1L-BiOCl/1L-MgAl2Se4 by HSE06 with r2SCAN's spin-orbit shift -> calculated band gap E_g of MgAl2Se4 2.10 eV, calculated band gap E_g of BiOCl 3.51 eV
1L-CaI2/1L-PdS2 by HSE06 with r2SCAN's spin-orbit shift -> calculated band gap E_g of PdS2 2.21 eV, calculated band gap E_g of CaI2 4.65 eV
1L-InSe/1L-BiTeBr by HSE06 with r2SCAN's spin-orbit shift -> calculated band gap E_g of BiTeBr 1.41 eV, calculated band gap E_g of InSe 2.39 eV
WS2 on HfS2 by HSE06 with r2SCAN's spin-orbit shift -> calculated band gap E_g of HfS2 2.01 eV, calculated band gap E_g of WS2 2.04 eV